DFT results

In3Al3As5Sb [Cm]
functional: PET-OMAD-S (machine-learned potential)
mean atomic volume: 26.4 Å3/atom

TiRh2In [Fm-3m]
functional: r²SCAN
mean atomic volume: 15.5 Å3/atom

Mo2SeTe3 [Pm], ε_[100] = -3%, uniaxial
functional: LDA
computed bandgap: 0.00 eV

CaAgSeI [R-3m]
functional: r2SCAN+D3(BJ)
mean atomic volume: 28.9 Å3/atom

NaAlS2 [R3m]
functional: r²SCAN
remark: doubtful
harmonic mean of the directional hole effective masses: 0.823 m_e

ZrSb2O6F2 [P-3m1]
functional: rVV10
computed minimum direct band gap: 1.843 eV

MoTi5C4Si2 [P3m1]
functional: SCAN
remark: doubtful: it includes the strain energy of another functional's geometry
heat of formation: -0.83 eV/atom

Al4PAs3 [R3m], +2% isotropic strain within the (0001) plane
functional: GFN1-xTB (tight binding)
mean atomic volume: 22.2 Å3/atom